First-principles data

formula	case	method	remark	result
fluorinated wurtzite ZnO(10-10), with 11.9 F per nm²	surface O atom (bonded to 2 Zn, and to Mo of the adsorbate; 1.8 Å below the adsorbate-free surface's top heavy atom) beside intact adsorbed MoO2Cl2, coverage 0.75 per nm²	PBEsol ΔSCF on r2SCAN+rVV10 geometries	its lab check passed, but had no case like this; the surface is metastable, as it has a lower form; partly dissociated, with a bond stretched by over 18%; at best metastable, as a reacted form is lower; a bond of the surface opens	EB(O 1s) (adsorbate-free surface E_vac = 0, calibrated to one experimental line) 537.39 eV; O 1s CLS relative to the substrate component 0.20 eV
bare Ir(111)	O atom (in C10H9Co2O4; bonded to C; O-C 1.14 Å; one of 2 alike) of reacted dicobalt hexacarbonyl tert-butylacetylene (split into C10H9Co2O4 (on Ir), 2 × CO (on Ir) and H (on Ir)), coverage 0.63 per nm²	PBEsol ΔSCF on r2SCAN+rVV10 geometries	its lab check passed, but had no case like this; other products may be lower; a charge-transfer final state, so the main line may lie higher	O 1s binding energy (referenced to the Fermi level, calibrated to one measured line) 532.31 eV